Computed values

O vacancy near the interface of amorphous Al$_{2}$O$_{3}$ on bixbyite In$_{2}$O$_{3}$(001), d$_{int}$ = 1.9 Å (in a-Al$_{2}$O$_{3}$, from interface #1) / HISS (remark: one site in one model; shallow levels aren't counted; includes a wider rearrangement of the stack; a lower structure may be missing) / charge state stable throughout the bixbyite In$_{2}$O$_{3}$ bandgap 2 e